Simulation summary

DFT-r2SCAN gives SiC (P6_3mc) (4H structure, (0001)[2-1-10] shear strain applied, other strain components free to relax) a shortest Si-C distance (among the unstrained crystal's neighbours, at the highest stress) of 1.81 Å and a longest Si-C distance (among the unstrained crystal's neighbours, at the highest stress) of 2.00 Å. ωB97X-D3(BJ) predicts that gaseous SiMe3(acac)⁺ (doublet, in loosely held pieces, cation of: (acetylacetonato)trimethylsilane) has a shortest Si-C distance of 1.829 Å and a shortest Si-O distance of 1.704 Å. ωB97X-D3(BJ) predicts that gaseous Si(vinyl)3⁻ (singlet, anion of: trivinylsilicon) has a shortest Si-C distance (center to ligand) of 1.912 Å, a longest Si-C distance (center to ligand) of 1.921 Å, a smallest C-Si-C angle of 97 degrees and a largest C-Si-C angle of 100 degrees. ωB97X-D3(BJ) gives gaseous SiMe3(NiPr2)⁺ (doublet, cation of: (diisopropylamino)trimethylsilane) a shortest Si-C distance (center to ligand) of 1.851 Å, a longest Si-C distance (center to ligand) of 1.856 Å, a Si-N distance of 1.862 Å, a smallest C-Si-C angle of 110 degrees, a largest C-Si-C angle of 115 degrees and a smallest C-Si-N angle of 102 degrees. ωB97X-D3(BJ) gives gaseous SiCpF2⁻ (singlet, rearranged, anion of: (cyclopentadienyl)difluorosilicon) a shortest Si-C distance of 2.132 Å and a shortest Si-F distance of 1.680 Å. ωB97X-D3(BJ) predicts that gaseous SiMe3(iBu) (name: isobutyltrimethylsilane) has a shortest Si-C distance (center to ligand) of 1.876 Å, a longest Si-C distance (center to ligand) of 1.885 Å, a smallest C-Si-C angle of 108 degrees and a largest C-Si-C angle of 112 degrees. ωB97X-D3(BJ) predicts that gaseous SiMe3(CF3) (name: trimethyl(trifluoromethyl)silane) has a shortest Si-C distance (center to ligand) of 1.862 Å, a longest Si-C distance (center to ligand) of 1.935 Å, a smallest C-Si-C angle of 106 degrees and a largest C-Si-C angle of 113 degrees.